DFT results

* Pt₃Ti₅ in Cmmm, substitutional Pd impurity at the Pt site (next to 4 Pt and 8 Ti), 1 out of 12: HSE06 substitutional energy 0.83 eV
* In₂CuNb in P4/mmm, neutral Nb vacancy defect, 32-atom cell, chemical potentials of the pure elements: PBEsol defect formation enthalpy ΔHf 0.36 eV
* Ti₃CAsN in P-3m1, substitutional P impurity at the N site, 1 out of 8: PBEsol substitutional energy 2.79 eV
* Bi₂ZnF₈ (0 1 0) in C2/m, film 3.7 angstroms in thickness: HSE06 nearest-neighbor distance averaged over all atoms 2.061 angstrom, geometric slab thickness excluding atomic radii 2.675 angstrom, shortest interatomic distance d_min 1.946 angstrom